With MACE-MPA-0 (machine-learned potential), we obtain for hexagonal ordered Sn₀.₅Ge₀.₅ (P6₃mc) (at p = 4.5 GPa) a relative enthalpy ΔH (vs. zincblende) of -5.82 meV/atom.